First-principles data

| crystal | space group | system | measured | functional | remark | result |
|---|---|---|---|---|---|---|
| Y2GaGe | #11 | - | - | DFT (r2SCAN) | - | computed band gap 0.00 eV |
| RhPd7 | #225 | - | - | DFT (r2SCAN) | - | magnetic moment per atom 0.54 Bohr magnetons per atom |
| HoSbO4 | P-1 | - | - | hybrid DFT (HSE06) | 4f levels left out | computed minimum direct band gap 4.36 eV; computed Eg (with SOC) 4.28 eV |
| Sn2Te5 | C2/m | - | - | DFT (r2SCAN) | - | computed band gap 0.00 eV |
| vigezzite (calcium metaniobate) | - | - | - | DFT (r2SCAN) | - | energy gain on self-trapping of an excess electron 0.27 eV; separation between the self-trapped electron level and the bottom of the conduction band 0.75 eV; self-trapping energy of a metal- or metalloid-centered electron polaron 0.27 eV |
| Mg2ZnO3 | #164 | - | - | DFT (r2SCAN) | - | ρ_calc 4.75 g/cm^3; E_hull (compound itself excluded from the hull) 34 meV atom⁻¹; cohesive energy per atom 4.73 eV/atom |
| YNiAl2 | #63 | (010) facet, no spin | - | DFT (r2SCAN) | - | WF 2.66 eV |
| zabuyelite (dilithium carbonate) | #15 | - | density 2.11 g/cm³ (monoclinic) | DFT (r2SCAN) | - | ρ_calc 2.11 g/cm^3; E_hull (compound itself excluded from the hull) -231 meV atom⁻¹; cohesive energy per atom 5.22 eV/atom |